Simulation summary

According to r²SCAN+rVV10, tetragonal NaCsS (P4/nmm, #129) has an incompressibility of 25 GPa.
According to r²SCAN, tetragonal Zn5Pt6Na (I4/mmm, #139) has an incompressibility of 164 GPa.
At the r²SCAN level, Lu4Al2O (I4/mmm) shows an incompressibility of 78 GPa.
At the r²SCAN+rVV10 level, trigonal Au3CsO2 (P-3m1, #164) shows an incompressibility of 16 GPa.